Within PBE+D3(BJ), an atomically thin sheet of bismuth telluride is found to have a calculated band gap of 0.93 eV.

anatase titanium dioxide in I4_1/amd (-1% (100) biaxial strain) was studied in SevenNet-l3i5 (machine-learned potential), where its energy relative to the unstrained cell equals 1.970 meV/atom and its mean in-plane stress, positive in tension equals -2.771 GPa.

GeSi7C8 in P3m1 was studied in PBEsol, where its density equals 3.598 g/cm³, its mean distance to the nearest neighbour equals 1.892 Å, its lattice constant a equals 3.098 Å, its lattice constant c equals 20.29 Å and its mean distance from the Ge site to its 4 nearest neighbours equals 1.940 Å.

Within PBEsol, Al4PAsSb2 in Cm (+1% (100) biaxial strain) is found to have a lattice constant a of 13.74 Å, a lattice constant b of 4.190 Å, a lattice constant c of 7.253 Å, a density of 3.695 g/cm³, a mean distance to the nearest neighbour of 2.481 Å and a shortest distance from As to its first shell of neighbours of 2.463 Å.

Within vdW-DF-cx, HfW3C2 in P63/mmc (-1% biaxial strain in the (0001) plane) is found to have a density of states within about 0.4 eV of the Fermi level of 0.704 states/eV per atom, an energy relative to the unstrained cell of 3.019 meV/atom and a mean in-plane stress, positive in tension of -4.249 GPa.

Within SevenNet-0 (machine-learned potential), LaLuSi2O7 in C2 is found to have a bulk modulus of 127 GPa.

Within vdW-DF-cx, the Pt-Cu compound PtCu in I4_1/amd (cell parameters taken from NiCu) is found to have a calculated band gap of 0.00 eV.

aluminum nitride in F-43m (+2% (111) biaxial strain) was studied in vdW-DF-C09, where its energy relative to the unstrained cell equals 12.08 meV/atom and its mean in-plane stress, positive in tension equals 8.844 GPa.